Tl2VI2Br4 (Immm) | HSE06 | theoretical band gap E_g 1.16 eV
Ag₂InSe₂S (Cc) | HSE06 | theoretical band gap E_g 0.00 eV
Al₂Te₃ (Cc) | HSE06 | theoretical band gap E_g 2.16 eV [experimental value: Al2Te3 (phase not stated): band gap 2.4 eV]
C6H15NO4 (P-3) | HSE06 | theoretical band gap E_g 7.27 eV
K2SnAsH (P21/m) | HSE06 | theoretical band gap E_g 1.17 eV
NaAg₂RhCl₈ (P1̄) | HSE06 | theoretical band gap E_g 1.38 eV
Y₈Te (P6̄2m) | r2SCAN | theoretical band gap E_g 0.00 eV
NdNpO₂I₂ (P4mm) | HSE06 (remark: 4f levels left out) | theoretical band gap E_g 3.11 eV
Tl₃UF₇ (Cm) | HSE06 | theoretical band gap E_g 3.27 eV
CuInHfSe₄ (Imma) | HSE06 | theoretical band gap E_g 0.89 eV
Cs₂HgBr₃Cl (Immm) | HSE06 | theoretical band gap E_g 2.07 eV
FrKF4 (C2/c) | r2SCAN | theoretical band gap E_g 2.49 eV